cleavage of SiH3N(CH3)2* into SiH2N(CH3)2* and H* on the (111) face of Ni/Si-terminated NiSi predosed with 1.9 acac per square nanometre, 1.54 nm² cell, acac: acetylacetonate / rev-vdW-DF2 (remark: the saddle has no imaginary mode on a rigid slab) / Si-H bond length in the transition state (breaking bond): 1.97 angstrom / total net Bader charge of the adsorbed species in the TS geometry: 0.03 e / zero-point energy contribution to the forward activation barrier: -0.06 eV
amorphous ternary oxide containing gallium and zinc in a mole ratio of 1 to 1, mean spectrum of 8 random O atoms, defect-free, quenched sample 7, 1 eV broadening, energy scale calibrated to ZnO's measured peak / r²SCAN with a full core hole (remark: not checked against measurements; a learned potential made the glass) / X-ray absorption cross section at the single peak of the oxygen K edge: 1.11 Mb